First-principles data

crystal; symmetry; system; functional; remark; vacuum work function [eV]
GeHfTe; No. 129; (1 0 0) surface plane, 3.8 Å film; GGA-PBEsol; doubtful; 4.39